{"formula": "(100)-oriented Ga2Cu2Y surface", "sg": "P4/nmm, #129", "case": "film 8.1 angstroms in thickness", "xc": "hybrid DFT (HSE06)", "workfunction [eV]": 4.1}